formula & symmetry & system & theory & result \\
\hline
orthorhombic CoCdF₅ & Immm & FM & HSE06 & lattice constant a 3.826 Å; lattice constant b 6.551 Å; lattice constant c 8.049 Å; density 4.385 g/cm³; mean distance to the nearest neighbour 1.931 Å \\
tetragonal Pd₈Te & I4/mmm & +2.25% uniaxial strain parallel to [110] & HSE06 & density of states within about 0.2 eV of the Fermi level 0.569 states/eV per atom \\
C10H12Br2CuN4O2 & P-1 & at 4 GPa & PET-OMat-S+D3(BJ) (machine-learned potential) & lowest optical phonon at the zone centre (negative if imaginary) 51.39 cm⁻¹ \\
monoclinic WNbS₄ & Cm & - & LDA & density of states within about 0.2 eV of the Fermi level 0.468 states/eV per atom \\